SG4 predicts that a (10-11)-oriented surface of Ti-Ta-Al compound Ti8Ta6Al in R-3 (thickness t = 11.8 Å) has an E_vac − E_F of 3.45 eV.